DFT results

With HSE06 ΔSCF on r2SCAN+rVV10 geometries, we obtain for a surface In atom (bonded to 4 O, and to O of the adsorbate; 0.9 Å below the adsorbate-free surface's top heavy atom) beside adsorbed atomic O on uncovered (111) face of In₂O₃ in its bixbyite form (coverage 0.56 per nm²) (remark: its calibration, in a metal, may not carry over; a bond of the surface opens) an In 3d5/2 BE (vs. E_vac of the adsorbate-free surface, one-point calibration to experiment) of 449.12 eV.